La2PbI2 (space group P-3m1) was studied in HSE06+D3(BJ), where its theoretical smallest direct gap equals 0.730 eV and its hole mass (harmonic mean over directions) equals 0.553 m_e.

Within PBEsol, V2CrPd (space group Ama2) is found to have an energy of mixing from Cr3Pd and V3Pd in the Pm-3n structure of -7.767 meV/atom, a Poisson's ratio (Hill average) of 0.306, a longitudinal speed of sound in a polycrystal of 6.112 km/s, a transverse speed of sound in a polycrystal of 3.232 km/s and an elastic Debye temperature of 456.6 K.

IrPtSi (space group F-43m) was studied in vdW-DF (remark: doubtful: it includes the strain energy of another functional's geometry), where its formation energy equals -0.47 eV/atom.

The (11-20) surface of Mg2Pb3S3Se2 (space group R-3m) (4.0 Å film) was studied in HSE06, where its theoretical smallest direct gap equals 3.147 eV.

Within LDA, a Te dopant on an I site in a sheet of LaPtI (1-in-8 replacement) (remark: doubtful) is found to have a work function of 5.01 eV.

A Fe dopant on a vanadium site (site 3 of 5) in V11Ru (space group C2/m) (1-in-22 replacement) was studied in PBEsol, where its substitution energy equals -0.67 eV.

Within HSE12s, a (110)-oriented surface of Cs2SeCl6 (space group Fm-3m) (3.6 Å thick layer) is found to have an ionization energy of 7.16 eV.

A neutral Hf vacancy (next to 5 Hf, 5 Pd and 5 Si) in HfPdSi (space group P21/m) (36-atom cell, from the pure elements) was studied in HSE06 (remark: doubtful: it includes the strain energy of another functional's geometry), where its formation energy equals 3.90 eV.

Within WC, Mg4IrRh3 (space group R-3m) is found to have a density of states within about 0.4 eV of the Fermi level of 0.807 states/eV per atom.

La2Cu2GeSn (space group P-6m2) was studied in PET-MAD-S 1.6 (machine-learned potential), where its formation energy equals -0.69 eV/atom.

Within r2SCAN, a (010)-oriented surface of Ba2PdPH (space group P21/m) (4.4 Å thick layer) is found to have a surface energy of 0.52 J/m2.

A (110)-oriented surface of MgZrNi2 (space group Fm-3m) (6.6 Å thick layer) was studied in PBEsol, where its surface energy equals 1.66 J/m2.

A (110)-oriented surface of Rh4PdGa5 (space group P4/mmm) (8.4 Å thick layer) was studied in r2SCAN (remark: doubtful: it includes the strain energy of another functional's geometry), where its surface energy equals 1.29 J/m2.

Within HSE06, a slab cut parallel to the (100) plane of Ru4Ni3 (slab thickness ca. 8 Å, Miller indices {221} in the underlying cubic lattice, Rh substitution at the outermost Ru positions) is found to have a theoretical band gap of 0.00 eV.

A neutral H interstitial in HgO (space group C2/c) (36-atom cell) was studied in LDA, where its theoretical widest gap near the Fermi level equals 1.044 eV and its theoretical gap between filled and empty levels equals 0.000 eV. Experimentally, undoped HgO (Pnma) has a band gap of 2.21 eV (300 K).

Within r2SCAN+rVV10, a neutral Se monovacancy in TaPtSe2Te2 (space group P-3m1) (vs. pure elements, 24 atoms/cell) is found to have a formation energy of 2.16 eV.

KZrF5 (space group Immm) was studied in vdW-DF2, where its theoretical smallest direct gap equals 6.274 eV.

Sc5ZrP6 (space group C2/m) was studied in r2SCAN, where its lattice constant a equals 6.501 Å, its lattice constant b equals 11.26 Å, its lattice constant c equals 6.501 Å, its density equals 3.716 g/cm³, its mean distance to the nearest neighbour equals 2.652 Å and its β of the conventional cell equals 109.5 °.

The neutral Ge self-interstitial in Sr3GeO (space group Imma) (supercell of 30 atoms) was studied in PBEsol, where its theoretical gap between filled and empty levels equals 0.000 eV.

A 2D sheet of TiNiSnS3 (space group P21/m) (1 ML) was studied in rVV10, where its work function equals 4.09 eV.

A (010)-oriented surface of ordered PbS0.6Te0.4 (space group R-3m) (8.7 Å thick layer) was studied in rSCAN (remark: doubtful: it includes the strain energy of another functional's geometry), where its surface energy equals 0.26 J/m2.

Within r2SCAN, a Hf dopant on a Ti site (site 2 of 2) in Ti3C2N (space group C2/m) (1-in-15 replacement) (remark: doubtful) is found to have a substitution energy of 0.24 eV.

Within optB88-vdW, a Li dopant on a Ge site in thortveitite-type Sc2Ge2O7 (12.5% Li doping) is found to have a net spin moment of the cell of 3 μB and a largest spin moment on one atom of 0.527 μB.

Within r2SCAN+SOC, the (100) surface of ScBiS3 (space group P21/m) (12.2 Å film) (remark: doubtful: it includes the strain energy of another functional's geometry) is found to have a surface energy of 0.56 J/m2.